tetragonal CoTi₄Zr [P4/mmm] by LDA (VWN) => magnetization M 0.0 Bohr magnetons per atom
monoclinic NiPd₂Fe [P2/m] by DFT-r2SCAN => magnetization M 1.1 Bohr magnetons per atom
tetragonal Co₆MnTi [P4/mmm] by BEEF-vdW (remark: doubtful) => magnetization M 1.2 Bohr magnetons per atom
Cr4PdAlS8 [F-43m], spins parallel by WC => magnetization M 0.8 Bohr magnetons per atom
Ni3Fe [Pmmn], -3% biaxial strain in the (001) plane, other dimensions held by DFT-r2SCAN => magnetization M 1.2 Bohr magnetons per atom; vs observed: unstrained Ni3Fe (Cu3Au type, Pm-3m): saturation moment per atom = 1.2 μB (0 K, ordered state)
Fe2Pd2Ni5 [C2/m], +3% biaxial strain in the (010) plane, other dimensions held by DFT-PBEsol => magnetization M 1.1 Bohr magnetons per atom
monoclinic Cu₆Ag₆RuCo₃ [Pm], uniaxial [100] strain of +1%, laterally clamped by DFT-r2SCAN => magnetization M 0.4 Bohr magnetons per atom
monoclinic PdCoFe₁₀ [C2/m] by DFT-HSE06 => magnetization M 2.6 Bohr magnetons per atom
orthorhombic PtCoFeV [Pmmm] by WC (remark: doubtful) => magnetization M 0.4 Bohr magnetons per atom
tetragonal CoTlF₃ [P4/mmm] by DFT-r2SCAN => magnetization M 0.0 Bohr magnetons per atom
tetragonal Sn₅RuU [P4/mmm] by GAM => magnetization M 0.0 Bohr magnetons per atom
Sc2MoS [R-3m] by MGGAC => magnetization M 0.4 Bohr magnetons per atom